The (113) surface plane of C₂N₂Se in #64 was studied in r²SCAN+rVV10 (remark: perhaps lowered by a distortion), where its surface energy σ equals 0.2 J/m². Within r2SCAN meta-GGA, the (001) surface of Gd2PdGe2 in C2/m is found to have a surface energy σ of 1.1 J/m².